DFT results

Crystal & Space group & Theory & Result \\
\hline
Au2HfTe3 & P21/m & r2SCAN+rVV10 & DOS at the Fermi level (SOC included) 0.11 per eV per atom \\
Cu2ZnGeSe2S2 & Fmm2 & r2SCAN shifted to the HSE06 gap & refractive index in the long-wavelength limit 2.88; optical dielectric constant 8.28; 589 nm refractive index 3.27; birefringence Δn at long wavelengths 0.185; Δn(589 nm) 0.388; direct absorption edge (α = 1 μm⁻¹) 1.21 eV \\
bismuth phosphide & C2/m & r2SCAN+rVV10 & number of 6s electrons per bismuth atom in filled states 1.9; occupied Bi 6s band center relative to the Fermi level -10.93 eV; number of 6p electrons per bismuth atom in filled states 3.0; occupied Bi 6p band center relative to the Fermi level -2.96 eV; number of 3p electrons per phosphorus atom in filled states 3.4; occupied P 3p band center relative to the Fermi level -4.47 eV \\
Cs$_4$N$_2$Br$_3$ & C2/c & r2SCAN+rVV10 & net magnetic moment μ 0.11 μB per atom \\